Computed values

B4 zinc oxide, complex formed by a Mg dopant on a Zn site and an Ag dopant on a Zn site, charge +1, spin 1, about C1 symmetry, nucleus: Zn with 4 O at 1.95 to 2.02 Å, 3.41 Å from the atom with the most spin; hybrid DFT (HSE06) (remark: the isotropic part lacks core polarization); a_iso(⁶⁷Zn): -5.80 MHz; ⁶⁷Zn dipolar hyperfine coupling T (A∥ = a_iso + 2T): -0.62 MHz